Calculated properties

r²SCAN ΔSCF on r²SCAN+rVV10 geometries run on bare Cu(100), C atom (in CO; bonded to O, and to 4 Cu of the surface) of reacted Mo(CO)6 (split into C5MoO5 (on Cu) and CO (on Cu)), coverage 0.99 per nm² (remark: its lab check passed, but had no case like this; other products may be lower) finished: core-level C 1s binding energy (from the Fermi level, calibrated to one measured line) = 285.39 eV
r²SCAN on HSE06 geometries run on alpha-quartz germanium oxide, vacancy-fluorine pair (V_O–F_O), charge 0, spin 1/2, about C1 symmetry, nucleus: F with 1 Ge at 1.73 Å, part of the defect, 3.17 Å from the atom with the most spin (remark: this charge is never the stable one) finished: net spin on the atom (in its Voronoi cell) = 0.008 electrons